Task: estimate the r2SCAN result for a Zn atom (bonded to 4 O; 3.70 Å from the defect) (the lower in shift of 2 such) at an O vacancy with one H 2.3 Å away (charge -1; as H on metal; the missing O was bonded to 1 In and 4 Zn; the metals nearest to the vacant site are Zn at 1.5 Å, Zn at 1.7 Å, Zn at 2.0 Å, Zn at 2.4 Å and In at 2.4 Å) in amorphous indium-zinc oxide (1:5 In:Zn) (remark: not checked against measurements; a learned potential made the glass; it may ionize in a larger cell; metals trap two of the electrons, and in HSE06 such forms are almost never as stable as charge +1; without the cell's charged background, about 0.2 eV higher per unit of positive charge; with the core hole its sign may differ).
Answer: initial-state Zn 1s binding-energy shift (relative to its element's mean in the defect-free film) 0.07 eV and initial-state Zn 1s binding-energy shift (relative to the same atom without the defect) 0.02 eV